DFT results

Compound, Symmetry, Theory, Frohlich mass (hole) [m_0], Fröhlich effective mass for electrons [m_0]
Ag2ZnSiSe4, I-4, DFT (r2SCAN), 0.77, 0.14
Mg3V2O8, Cmce, DFT (r2SCAN), 4.0, 7.3
chalcopyrite AGSe, #122, DFT (r2SCAN), 0.43, 0.097
Cu2AlBSe4, #82, DFT (r2SCAN), 0.74, 0.16
B-Ta2O5, C2/c, DFT (r2SCAN), 4.3, 2.8
LiNbO2 (lithium niobite), #194, DFT (r2SCAN), 0.75, 2.8
beta-SrCN2, R-3m, DFT (r2SCAN), 1.2, 0.58
orthorhombic yttrium fluoride, -, DFT (r2SCAN), 10, 3.6
AgCdGaTe3, Cm, DFT (r2SCAN), 0.34, 0.072
BaSbF5, #57, DFT (r2SCAN), 2.7, 0.74
GaAlSb2, P-4m2, DFT (r2SCAN), 0.35, 0.14
ZnMoTeO6, P21212, DFT (r2SCAN), 5.7, 2.0
cubic zinc sulphide, -, DFT (r2SCAN), 0.76, 0.20
B-niobium(V) oxide, -, DFT (r2SCAN), 4.2, 1.6
In7AlAs8, F-43m, DFT (r2SCAN), 0.46, 0.031
Ba2AlSbO6, #225, DFT (r2SCAN), 1.7, 0.28